Q: What does DFT (PBEsol) give for a Ge atom occupying a Sb lattice site in CuNa₄KSb₂ (R3̄m) (1 out of 8)?
A: The lattice constant a is 5.313 Å, the lattice constant c is 27.10 Å, the mean distance from the doped site to its nearest neighbour is 2.283 Å and the change in volume per atom is -1.065 %.

Q: What does DFT (PBEsol) give for a neutral Nb monovacancy (site 1 of 4) in Nb₄TaHfN₆ (Amm2) (simulation box of 24 atoms)?
A: The density of states within about 0.4 eV of the Fermi level is 0.283 states/eV per atom.

Q: What does DFT (PBEsol) give for α-quartz silica(0001) (P3₁21) (9.1 Å thick)?
A: The ionization energy is 8.36 eV.
Measurements on SiO2 (amorphous) find an ionisation energy of 9.4 eV.

Task: estimate the PET-OMat-S (machine-learned potential) result for VWNb₂O₈ (Cmm2) (remark: not the ground state; doubtful: it relaxed to a cell whose proportions differ from the given one's by over 8%; without LO-TO splitting).
Answer: top optical phonon 749 cm-1

Q: What does DFT (PBEsol) give for a neutral Cs monovacancy in VCsBr₃ (P6₃/mmc) (supercell size: 30 atoms, reference: pure elements) (remark: not the ground state)?
A: The defect formation energy is 1.90 eV.

Q: What does r2SCAN+rVV10 give for a neutral N interstitial in PtNiAl3 (Cm) (under -0.5% of biaxial strain in the (11-20) plane, 30-atom cell)?
A: The density of states within about 0.4 eV of the Fermi level is 0.232 states/eV per atom.

Q: What does DFT (PBEsol) give for a Ga atom occupying a Cu lattice site in TaCu₂LaBa₂O₈ (P4/mmm) (1 out of 4)?
A: The substitution energy is -2.55 eV.

Q: What does DFT (LDA) give for a (001)-oriented film of W₂V (≈13-Å-thick layer, film plane {110} in the underlying cubic frame, outermost W exchanged for Cr)?
A: The work function is 4.64 eV.

Task: estimate the DFT (PBE) result for Sc₃Y₂N₅ (Immm).
Answer: lowest optical phonon at the zone centre (negative if imaginary) 36.80 cm⁻¹

Task: estimate the PBE+D3(BJ) result for a P atom occupying a Se lattice site (site 2 of 4) in Hf₃WSe₈ (Pmm2) (1 out of 16).
Answer: density of states within about 0.4 eV of the Fermi level 0.412 states/eV per atom

Q: What does DFT (PBEsol) give for a neutral Cd vacancy in stannite Cu2CdSnS4 (I-42m) (32-atom cell) (remark: doubtful: the moment doesn't fit the electron count, so bands are partly filled on this k-mesh)?
A: The net spin moment of the cell is 0.881 μB and the largest spin moment on one atom is 0.067 μB.

Q: What does DFT (PBEsol) give for Ni₃Fe₂Mn(001) (P2/m) (18.2 Å thick)?
A: The mean distance to the nearest neighbour is 2.440 Å, the distance between the film's outermost nuclei is 16.32 Å and the shortest distance between two atoms is 2.422 Å.

Q: What does PET-MAD-S 1.6 (machine-learned potential) give for S substituting for P in MoP (P3m1) (under -0.8% of biaxial strain in the (0001) plane, 1 in 18)?
A: The substitution energy is 0.49 eV.

Q: What does DFT (LDA) give for Sb₄SeS₃Te₂ (Pm) (remark: doubtful: it includes the strain energy of another functional's geometry)?
A: The energy of mixing from Sb2Se2Te and Sb2S2Te in the R-3m structure is -0.348 meV/atom.

Task: estimate the DFT (PBE) result for InAuMnZr (P4mm).
Answer: net moment 0.73 μB/atom

Q: What does DFT (PBE) give for a neutral Ge vacancy in α-quartz GeO2 (P3121) (27-atom cell)?
A: The net spin moment of the cell is 4 μB and the largest spin moment on one atom is 0.828 μB.

Task: estimate the r2SCAN+rVV10 result for a Br atom occupying a S lattice site in WTaS₂Se₂ (P6̄m2) (1 out of 8).
Answer: density of states within about 0.4 eV of the Fermi level 0.409 states/eV per atom

Task: estimate the DFT (PBE) result for a neutral Se-on-Ge antisite defect in a sheet of germanium diselenide (GeSe₂) (simulation box of 36 atoms).
Answer: ionization energy 5.61 eV

Q: What does MACE-MPA-0 (machine-learned potential) give for LaYSc2O6 (Cm)?
A: The volume is 13.6 Å³/atom.

Task: estimate the DFT (LDA) result for a 2D sheet of Ga₄Te₂SeS (Cm) (number of layers: 1).
Answer: calculated smallest direct gap 1.516 eV

Task: estimate the DFT (r2SCAN) result for tetragonal yttrium oxyfluoride(100) (3.8 Å thick).
Answer: electron affinity 1.13 eV

Task: estimate the MACE-MPA-0 (machine-learned potential) result for CuAl2-type chromium diantimonide(101) (8.6 Å thick).
Answer: surface energy 0.46 J/m2

Task: estimate the PBE+D3 result for ordered Ge₁.₅Si₁.₅N₄ (P6̄).
Answer: calculated widest gap near the Fermi level 3.161 eV and calculated gap between filled and empty levels 3.161 eV

Q: What does DFT (PBEsol) give for Cd₂AsI (R3m) (remark: doubtful)?
A: The shear modulus (Hill average) is 6.19 GPa, the Young's modulus (Hill average) is 17.23 GPa, the elastic constant C11 is 55.97 GPa, the elastic constant C12 is 42.15 GPa, the elastic constant C13 is 10.15 GPa and the elastic constant C33 is 29.93 GPa.

Q: What does DFT (PBE) give for PtPd₂Fe (Fmmm)?
A: The volume is 14.7 Å³/atom.

Task: estimate the DFT (PBEsol) result for ordered In₀.₈₇₅Ga₀.₁₂₅N (P3m1).
Answer: lattice constant a 3.494 Å and lattice constant c 22.68 Å

Q: What does hybrid DFT (HSE06) give for a (001) slab of magnesium oxide (MgO) (4.3 Å thick)?
A: The calculated band gap is 4.68 eV.
In experiments on bulk MgO (magnesia, Fm-3m), the band gap is 7.8 eV.

Task: estimate the DFT (r2SCAN) result for AlNb₂N₃ (C2/m) (remark: doubtful: it includes the strain energy of another functional's geometry).
Answer: energy of formation -1.18 eV/atom

Task: estimate the DFT (r2SCAN) result for NiPtSi₂(100) (Pmn2₁) (3.5 Å thick).
Answer: surface energy 1.70 J/m2

Q: What does DFT (PBEsol) give for ZnAgCa(001) (C2/m) (5.3 Å thick)?
A: The density of states within about 0.2 eV of the Fermi level is 0.533 states/eV per atom.

Task: estimate the SevenNet-0 (machine-learned potential) result for B20 CoGe (P213).
Answer: energy of formation -0.24 eV/atom

Q: What does SevenNet-0 (machine-learned potential) give for SrFCl (P6₃/mmc)?
A: The energy of formation is -3.22 eV/atom.